TiNi2Si2Bi (P4mm) by r2SCAN => volumetric mass density 7.35 g/cm³, formation energy with respect to competing phases 188 meV per atom, cohesion energy 4.68 eV per atom, density of states at the Fermi energy 0.60 per eV per atom
Nb3MoO8 (Cm) by r²SCAN+U => volumetric mass density 5.01 g/cm³, formation energy with respect to competing phases 109 meV per atom
Hf2SnO5 (Pca21) by r²SCAN+rVV10 => volumetric mass density 8.97 g/cm³, formation energy with respect to competing phases 22 meV per atom, cohesion energy 7.13 eV per atom
TaO2(NO3) (P21/c) by r²SCAN+rVV10 => volumetric mass density 5.74 g/cm³, formation energy with respect to competing phases 0 meV per atom, cohesion energy 5.58 eV per atom
LaMoO3 (Pnma) by r2SCAN => volumetric mass density 7.11 g/cm³, formation energy with respect to competing phases 77 meV per atom, cohesion energy 6.43 eV per atom
Al2B5 (P6/m) by r2SCAN => volumetric mass density 3.00 g/cm³, formation energy with respect to competing phases 105 meV per atom, cohesion energy 5.40 eV per atom, density of states at the Fermi energy 0.12 per eV per atom
Sc2MnAlBi (P21) by r²SCAN+rVV10 => volumetric mass density 5.82 g/cm³, formation energy with respect to competing phases 84 meV per atom, cohesion energy 4.14 eV per atom, density of states at the Fermi energy 0.51 per eV per atom
FeRuAl2 (Fm-3m) by r2SCAN => volumetric mass density 6.80 g/cm³, cohesion energy 4.99 eV per atom